First-principles data

Calculations on Mg<sub>4</sub>Ni<sub>2</sub>SiO<sub>8</sub> [I4/mmm, no. 139] with r2SCAN+U yield an atomic volume of 9.5 Å³/atom. With r2SCAN+rVV10, we obtain for Na<sub>2</sub>Cd<sub>12</sub>S<sub>15</sub> [P1, no. 1] an elastic shear modulus of 16 GPa and a Young modulus of 42 GPa. Calculations on MnSnVO<sub>6</sub> [P2/c, no. 13] with r2SCAN+U yield an enthalpy of formation of -2.10 eV/atom. Calculations on La2SnO4 [P31] with r2SCAN+rVV10 yield a magnetization M of 0.00 Bohr magnetons per atom. With r2SCAN, we obtain for Ca<sub>2</sub>Co<sub>3</sub>RuGa<sub>3</sub>Ge [Pmm2, no. 25] an atomic volume of 17.1 Å³/atom. Calculations on BeScON [Pca2<sub>1</sub>, no. 29] with r2SCANh yield a magnetization M of 0.00 Bohr magnetons per atom. Calculations on Hf<sub>2</sub>Ga<sub>3</sub> [Fdd2, no. 43] with r2SCAN yield a magnetization M of 0.00 Bohr magnetons per atom. In experiments on InVO4 (phase not stated), the density is 4.61 g/cm³ (crystalline phase). With PBEsol, we obtain for InVO4 [I41/a] a mass density of 5.83 g/cm^3 and a formation energy with respect to competing phases of 48 meV/atom.